DFT results

GaBP2 [R3m, rhombohedral] / DFT-r2SCAN / lattice constant a: 3.528 Å / lattice constant c: 17.61 Å / density: 3.740 g/cm³ / mean distance to the nearest neighbour: 2.075 Å / shortest distance from B to its first shell of neighbours: 1.961 Å / longest distance from B to its first shell of neighbours: 2.127 Å